Calculated properties

Q: What does DLPNO-CCSD(T)/CBS//B3LYP-D4 plus ωB97M-V/SMD solvation give for OH⁻ attack on a SiH₂(OH)-SnH₃ cluster representing SiGeSn with Si–Sn bond rupture in aqueous medium (microsolvated by 3 extra waters, 1 mol/L etchant, associative route) (remark: this method missed its lab check)?
A: The G(reactant complex) − G(separated reactants) at 25 °C is -18.3 kJ/mol, the G_rel of the Si–O bond-forming, H-transfer transition state TS1 (25 °C, zero at separated reactants) is 41.5 kJ/mol, the Gibbs free energy of the first intermediate (adduct) relative to the separated reactants at 25 °C is 13.9 kJ/mol, the ΔG of TS2 vs. separated reactants (Si–Sn cleavage, 25 °C) is 21.7 kJ/mol, the free energy of intermediate 2, with the bond cleaved and a new group on the centre, relative to the isolated reactants at 25 °C is -63.6 kJ/mol and the relative Gibbs energy of the third transition state (hydrogen transfer, 25 °C, separated reactants = 0) is -22.8 kJ/mol.

Q: What does r2SCAN give for the Cl-terminated Ge dangling bond (Ge2O≡Ge-Cl) near the HfO₂/Ge(001) interface (interface 2 (lower Ge(001) face in contact with HfO₂), 0.3 Å into the Ge) (remark: one site in one model; the site was built around H, so may be tight; a lower structure may be missing; not checked against measurements)?
A: The passivation energy E_pass vs. molecular Cl₂ (E_F = E_v + E_g/2 of Ge, exothermic if negative) is -0.81 eV and the ΔE_pass (from HCl, 1/2 H₂ released, E_F at Ge midgap, negative if exothermic) is 0.15 eV.

Task: estimate the r²SCAN+rVV10 result for the reaction N-H* + TaCl5 → N-TaCl4* + HCl on amorphous Si3N4 with 4.3 NH2 and 4.3 NH per nm² (1.16 nm² cell) (remark: not checked against measurements; its edge-sharing tetrahedra may be unusually reactive; one patch of a glass that a learned potential made; the adsorbed by-product has given its proton to another atom; the slab has a lower form).
Answer: reaction energy before product desorption, relative to the separated reactants -1.47 eV and desorption energy of the gaseous by-product 0.77 eV

Task: estimate the RPBE result for the Ge_Co defect in B20 cobalt monosilicide (remark: not checked against measurements).
Answer: lowest eigenvalue of the elastic dipole tensor (positive for lattice expansion) 10.6 eV, intermediate eigenvalue of the elastic dipole tensor (positive for lattice expansion) 10.6 eV and largest eigenvalue of the defect force-dipole tensor (positive when the defect expands the lattice) 13.9 eV

Q: What does harmonic transition-state theory on RPBE//rev-vdW-DF2 give for the bond scission of adsorbed CH₃Cl that gives CH₃* and Cl* on cobalt (0001)?
A: The log10 of the backward rate constant in site⁻¹ s⁻¹ at 300 °C and unit coverages is -0.9 and the log10 of the reactive sticking probability at 300 °C is -7.1.

Q: What does LAK on r²SCAN geometries give for an O atom (bonded to 3 In and 1 Zn at 2.01 to 2.32 Å) in amorphous In-Zn oxide (In:Zn = 1:1) (defect-free, quenched sample 1) (remark: such values missed their lab check; a learned potential made the glass)?
A: The ¹⁷O NMR quadrupolar coupling parameter C_Q is 2.60 MHz.

Task: estimate the harmonic transition-state theory on optB88-vdW//rev-vdW-DF2 result for the reaction BO* → B* + O* on Si-terminated CoSi2(111) (remark: the same calculation in rev-vdW-DF2 missed its lab check on barriers; only an estimate, as no saddle converged).
Answer: log10 of the forward rate coefficient in s⁻¹ at 200 °C -9.1, log10 of the forward rate coefficient in s⁻¹ at 300 °C -5.6, log10 of the forward rate coefficient in s⁻¹ at 400 °C -3.1 and log10 of the backward rate constant in site⁻¹ s⁻¹ at 300 °C and unit coverages 9.9

Task: estimate the DLPNO-CCSD(T)/CBS//B3LYP-D4 plus ωB97M-V/SMD solvation result for the aqueous cleavage of the Si-N bond of Si(OH)3-NH2 (a cluster model of silicon nitride) by F⁻ (3 further explicit waters, etchant at 1 mol/L, associative path) (remark: this method missed its lab check; ωB97M-V's Si-N barriers are far below those from measured etch rates).
Answer: Gibbs energy of activation at 25 °C taken as the largest increase from the reactants or any preceding minimum 46.9 kJ/mol and decadic logarithm of the Eyring–Polanyi rate per bond in s⁻¹ at 25 °C with etchant at 1 mol dm⁻³ 4.6

Q: What does transition-state theory on rev-vdW-DF2//r²SCAN+rVV10 give for the etch step F2(g) → F (on a further Si) + F (on a further Si and a further Si), with the surface's Si-Si parted (the first reaction of F2 near the Si-Si back bond of (*Si)SiF3; once the site has reacted with 2 F2) on Si(100)-(2×1), with one F on each dimer atom (1.18 nm² cell) (remark: r2SCAN+rVV10 missed its lab check on barriers; a lower path may exist; another bond may react more easily; the saddle may be that of another motion)?
A: The log10 of the pseudo-first-order rate constant in s⁻¹ per free site, from the gas at 1 Torr and 25 °C is 1.8, the log10 of the pseudo-first-order rate constant in s⁻¹ per free site, from the gas at 1 Torr and 250 °C is 2.4 and the log10 of the pseudo-first-order rate constant in s⁻¹ per free site, from the gas at 1 Torr and 600 °C is 2.8.

Q: What does PBE0-D3(BJ)//ωB97X-D3(BJ) give for the gas-phase ion-pair formation e⁻ + Ir(thd)(CO)2 → Ir(CO)2⁻ + thd⁺ (rearranged) + e⁻ (thd: 2,2,6,6-tetramethyl-3,5-heptanedionato) (remark: not checked against measurements)?
A: The 0 K thermochemical limit for the reaction is 8.71 eV.

Task: estimate the ωB97M-V//ωB97X-D3(BJ) result for the dissociative attachment process e + RhFCl₂ → F⁻ + RhCl₂ in the gas phase (remark: not checked against measurements).
Answer: 0 K thermochemical limit for the reaction -0.61 eV

Task: estimate the RPBE on rescaled r²SCAN geometries result for decohesion at a (111) layer of interstitial hydrogen atoms in aluminum (Fm-3m) (Γ_H = 1.61 nm⁻² (1 per 9 primitive 2D cells), cell charge q = 0, cleaved between atomic planes spaced by 2.30 Å).
Answer: segregation energy per H atom from the bulk to the relaxed fracture surface (negative for an embrittler) -0.51 eV and change in relaxed work of separation ΔW_sep/W_sep,0 relative to the pure crystal -8.5 %

Task: estimate the ωB97M-V//r²SCAN+rVV10 result for the reaction [CHO2]* + Ru(EtCp)2 → EtCp* + [CHO2]Ru(EtCp) (Ru(EtCp)2 = bis(ethylcyclopentadienyl)ruthenium) at a full inhibitor layer of HCOOH (bound by HCOOH + OH* → CHO2* + H2O; 1.4 per nm²), less one molecule per cell, on methylated amorphous SiO2 (a model of SiOCH), with 2.8 Si-CH3 and 1.4 OH per nm² (1.45 nm² cell) (remark: not checked against measurements; from a constrained structure, not a true saddle; one patch of a glass that a learned potential made; the slab may have a lower form).
Answer: E_TS relative to the separated reactants 3.03 eV and barrier height measured from the adsorbed state 3.77 eV

Task: estimate the ωB97M-V/SMD//B3LYP-D4 with no outer waters result for aqueous [Ni(H2NSO3)(H2O)5]⁺ (octahedral, triplet, ligand bound by 1 amide N; ligand, in any protonation state: sulfamate) (remark: a structure keeps a stray imaginary mode).
Answer: Wiberg bond order from Ni to the ligand's amide N 0.19, minimum Ni–water Wiberg bond order 0.16 and largest Ni–water Wiberg bond order 0.17

Task: estimate the ωB97M-V/SMD//B3LYP-D4 result for transition state 3 of the SiH(OH)₂-GeH₃ + OH⁻ reaction in water (Si–Ge scission pathway, cluster model of SiGe) (3 further explicit waters, etchant at 1 mol/L, associative path; at this point: H transfer).
Answer: IAO partial charge of the central Si 1.65 e and intrinsic atomic orbital (IAO) charge of the departing germanium -0.10 e

Q: What does DD-RSH-CAM give for S on F's site in alpha-AlF3 (R-3c) (remark: this method missed its lab check on levels)?
A: The zero-phonon energy for hole capture at a centre of charge -1 is 9.77 eV, the lattice relaxation energy for hole capture by the -1 charge state is 1.53 eV, the mean phonon energy ħω for hole capture at q = -1 is 74 meV, the lower bound on the HR factor for hole capture at charge -1 is 20.6, the classical barrier ΔE_b for non-radiative hole capture in the -1 charge state is 11.09 eV and the E_em (radiative h⁺ capture, initial charge -1) is 8.24 eV.